Calculated properties

InRu4Sb12 in Im-3, cubic by r2SCAN meta-GGA -> mean atomic volume 24 Å³ per atom
FeGa2Ru4Zn in P4/mmm, tetragonal by r2SCAN meta-GGA -> bulk modulus B_0 226 GPa